First-principles data

With HSE06, we obtain for In on Sn's site next to interstitial H in rutile SnO2 in P42/mnm (charge +1, spin 1/2, about C1 symmetry, nucleus: Sn with 6 O at 2.05 to 2.08 Å, 4.8 Å from the atom with the most spin) (remark: the isotropic part lacks core polarization) an a_iso(¹¹⁹Sn) of 15.5 MHz and an anisotropic part (A∥ − a)/2 of the ¹¹⁹Sn hyperfine interaction of -0.89 MHz.